We ran r2SCAN shifted to the HSE06 gap on In2AlP3 (I-4m2) and found that its RI at 589 nm (polarization ⊥ c) is 3.31 and its real part of the refractive index for E ∥ c at 589 nm is 3.25.

We ran r2SCAN+U shifted to the HSE06 gap on Mn5O8 (C2/m) and found that its n (λ = 589 nm, E at 15° to a) is 2.57, its refractive index nb at 589 nm is 2.61 and its RI at 589 nm (34° from the c axis) is 2.87.

We ran r2SCAN shifted to the HSE06 gap on SnHfO4 (I41md, tetragonal) and found that its RI at 589 nm (polarization ⊥ c) is 1.98 and its real part of the refractive index for E ∥ c at 589 nm is 2.08.

When GdCrBr6 (C2) is calculated with r2SCAN+U+rVV10 shifted to the HSE06 gap, the refractive index approximately perpendicular to (001) at a wavelength of 589 nm is 2.05, the n (λ = 589 nm, E at 4° to a) is 2.10 and the refractive index nb at 589 nm is 2.10.

When CrSO4·3H2O (Cc, monoclinic) is calculated with r2SCAN+U shifted to the HSE06 gap, the principal refractive index at 589 nm (axis close to the bc-plane normal) is 1.55, the refractive index nb at 589 nm is 1.56 and the RI at 589 nm (7° from the c axis) is 1.57.

When NiMg14SrO16 (P4/mmm, tetragonal) is calculated with r2SCAN+U shifted to the HSE06 gap, the RI at 589 nm (polarization ⊥ c) is 1.74 and the real part of the refractive index for E ∥ c at 589 nm is 1.76.

When Np3CoTl2O12 (C2/m, monoclinic) is calculated with r2SCAN shifted to the HSE06 gap, the refractive index nb at 589 nm is 2.30, the RI at 589 nm (59° from the c axis) is 2.34 and the n (λ = 589 nm, E at 29° to a) is 2.40.

We ran r2SCAN+rVV10 shifted to the HSE06 gap on ordered Sn0.25Ge0.75Te (Pmn21, orthorhombic) and found that its index of refraction for a-polarized light (589 nm) is 2.86, its refractive index nb at 589 nm is 5.54 and its real part of the refractive index for E ∥ c at 589 nm is 5.94.

When HgBa2O2At2 (C2/m, monoclinic) is calculated with r2SCAN shifted to the HSE06 gap with spin–orbit coupling, the n (λ = 589 nm, E at 50° to a) is 2.25, the refractive index nb at 589 nm is 2.26 and the RI at 589 nm (16° from the c axis) is 2.36.

When C4H10N8NiS2 (C2/c, monoclinic) is calculated with r2SCAN+rVV10 shifted to the HSE06 gap, the RI at 589 nm (52° from the c axis) is 1.65, the refractive index nb at 589 nm is 1.95 and the n (λ = 589 nm, E at 29° to a) is 2.12.

When ZnCsPO4 (Pna21, orthorhombic) is calculated with r2SCAN shifted to the HSE06 gap, the index of refraction for a-polarized light (589 nm) is 1.61, the refractive index nb at 589 nm is 1.61 and the real part of the refractive index for E ∥ c at 589 nm is 1.62.

When UDy3K3S8 (R-3m, rhombohedral) is calculated with r2SCAN+rVV10 shifted to the HSE06 gap, the RI at 589 nm (polarization ⊥ c) is 2.19 and the real part of the refractive index for E ∥ c at 589 nm is 2.02.